a free-standing (-111) film of 2 cation layers cut from monoclinic (P21/c) Hf0.5Zr0.5O2, Hf and Zr in alternate planes, in-plane lattice relaxed, with areas as cut, bare by LDA on r²SCAN+rVV10 geometries (remark: not checked against measurements) => surface energy γ (mean of both faces) 1.19 J/m^2, ΔE_tot w.r.t. the bulk P21/c phase 819.4 meV per cation, absolute electrostatic potential energy difference between the vacuum regions on either side of the slab 0.12 eV
freestanding HfO2 membrane with (001) faces and 3 cation layers, derived from the polar oIII polymorph (Pca2_1), c-axis polarization, 1×2 surface periodicity, positive face gaining and negative face losing 1 O²⁻ per 52 Å² by PBEsol on r²SCAN+rVV10 geometries (remark: not checked against measurements; it may have no barrier to the lower form; only metastable) => surface energy γ (mean of both faces) 1.98 J/m^2, ΔE_tot w.r.t. the bulk P21/c phase 1136.7 meV per cation, per-pair energy of adding charges to the surfaces of the bare film (negative means energetically favourable) -2.163 eV, vacuum level difference between the polar faces (positive minus negative) 0.71 eV